HfTe4 [P21/m] was studied in r2SCAN+rVV10, where its theoretical density equals 7.15 g/cm³ and its E<sub>coh</sub> equals 3.92 eV per atom. Within r²SCAN, Be<sub>3</sub>ZnTe<sub>4</sub> [Pmn2<sub>1</sub>] is found to have a theoretical density of 5.21 g/cm³, an E<sub>compound</sub> − E<sub>competing</sub> phases of 13 meV per atom and an E<sub>coh</sub> of 3.22 eV per atom. Within r2SCAN+rVV10, Cs<sub>4</sub>AsO<sub>3</sub> [P-3m1] is found to have a theoretical density of 3.66 g/cm³, an E<sub>coh</sub> of 3.32 eV per atom and a N(E<sub>F</sub>) of 0.35 per eV per atom. Sb<sub>4</sub>Se<sub>3</sub> [R-3m] was studied in r2SCAN+rVV10, where its theoretical density equals 6.04 g/cm³, its E<sub>compound</sub> − E<sub>competing</sub> phases equals 22 meV per atom, its E<sub>coh</sub> equals 2.94 eV per atom and its N(E<sub>F</sub>) equals 0.07 per eV per atom. In the lab, Bi2Se3 (hexagonal, R-3m) shows a density of 7.5 g/cm³ (298 K). bismuth triselenide [P6<sub>3</sub>mc] was studied in vdW-DF3-opt2, where its theoretical density equals 7.48 g/cm³ and its E<sub>compound</sub> − E<sub>competing</sub> phases equals -65 meV per atom. As measured, TiS3 (P21/m) has a density of 3.25 g/cm³ (x-ray). Within r2SCAN+rVV10, titanium trisulphide [P2<sub>1</sub>/m] is found to have a theoretical density of 3.22 g/cm³, an E<sub>compound</sub> − E<sub>competing</sub> phases of -24 meV per atom and an E<sub>coh</sub> of 4.68 eV per atom. K2Pd3SnSe6 [R-3m] was studied in r²SCAN, where its theoretical density equals 5.19 g/cm³ and its E<sub>coh</sub> equals 3.44 eV per atom. Within r²SCAN, Ag<sub>5</sub>W<sub>3</sub>V<sub>10</sub>Ti<sub>2</sub> [P4/nmm] is found to have a theoretical density of 9.33 g/cm³, an E<sub>coh</sub> of 4.74 eV per atom and a N(E<sub>F</sub>) of 0.933 per eV per atom. Within r²SCAN, Ir<sub>2</sub>YO<sub>6</sub> [C2/m] is found to have a theoretical density of 8.49 g/cm³, an E<sub>coh</sub> of 5.59 eV per atom and a N(E<sub>F</sub>) of 0.365 per eV per atom. Within r2SCAN+rVV10, Cu<sub>2</sub>Hf<sub>4</sub>NaSi<sub>4</sub>As<sub>2</sub>Te<sub>2</sub>Cl [I4/mmm] is found to have a theoretical density of 7.66 g/cm³, an E<sub>compound</sub> − E<sub>competing</sub> phases of 32 meV per atom, an E<sub>coh</sub> of 5.09 eV per atom and a N(E<sub>F</sub>) of 0.14 per eV per atom. Within r²SCAN, Ag2Hg2SiS5 [C2] is found to have a theoretical density of 5.76 g/cm³, an E<sub>compound</sub> − E<sub>competing</sub> phases of 27 meV per atom and an E<sub>coh</sub> of 2.96 eV per atom. Within r²SCAN, CdHg<sub>2</sub>MgGe<sub>2</sub>Si<sub>2</sub>P<sub>8</sub> [P-4] is found to have a theoretical density of 4.72 g/cm³, an E<sub>compound</sub> − E<sub>competing</sub> phases of 19 meV per atom and an E<sub>coh</sub> of 3.20 eV per atom.